DFT results

Crystal; Symmetry; Method; Hole mass (harmonic mean over directions) [m_e]; Shear modulus (Hill average) [GPa]; Young's modulus (Hill average) [GPa]; Elastic constant C11 [GPa]; Elastic constant C12 [GPa]
Cd₂MgSSe₂; P3̄m1, #164; DFT (PBEsol); 0.401; 37.54; 96.18; 123.0; 46.47